At the HSE06, as a correction to r2SCAN level, a (112)-oriented surface of tetragonal Zr3HfO8 (space group I-42m) shows an electron affinity by HSE06 of 2.39 eV and an ionisation energy by HSE06 of 8.25 eV.

According to DFT (r2SCAN), a (110)-oriented surface of tetragonal AlInCu2S4 (space group I-4) has a surface energy of 0.58 J/m².

At the hybrid DFT (HSE06) level, monoclinic Sn3Zn2O8 (space group C2/m) shows a theoretical band gap of 3.13 eV.

At the DFT (r2SCAN) level, the (001) surface of MgMo2O7 (space group P21/c) shows an ionization potential of 7.64 eV.